trigonal Nb3MoAl2C2 (11-20) surface (P3m1), 6.1 Å slab / r2SCAN / N(E) within ~0.2 eV of EF: 0.614 states/eV per atom
trigonal CoCuSnBi (11-20) surface (P3m1), 8.1 Å slab / HSE06 / N(E) within ~0.2 eV of EF: 0.533 states/eV per atom
tetragonal Ti5Ru4Rh (1 1 0) surface (P4/mmm), 6.5 Å slab / HSE06 / N(E) within ~0.2 eV of EF: 0.520 states/eV per atom
hexagonal ZrTi5 (10-10) surface (P-62m), 13.3 Å slab / BEEF-vdW / N(E) within ~0.2 eV of EF: 1.448 states/eV per atom